Calculated properties

(101) facet of ZnF$_2$, top Zn atom (originally bonded to 5 F) carrying 2 CH3 (the surface has 2 F fewer), surface unit cell of 1.32 nm²
functional: r2SCAN+rVV10
remark: a state may be metastable
Bader charge of the Zn atom: 0.95 e
total Bader charge of the ligands: -0.73 e
outward displacement of the Zn atom: 1.17 Å
length of the Zn atom's shortest bond to the surface: 2.31 Å
number of the Zn atom's remaining bonds to the surface: 1